indium arsenate in P2/c was studied in HSE06 with spin-orbit coupling, where its excess of the least direct gap over the band gap with spin-orbit coupling in HSE06 equals 0.12 eV.